DFT results

AgC₈Hf₁₂S₈ (space group R3̄m, rhombohedral); r2SCAN; net spin moment: 0.00 μ_B/atom
GeMoO₄ (space group P2/c, monoclinic); r²SCAN+U; heat of formation: -1.94 eV per atom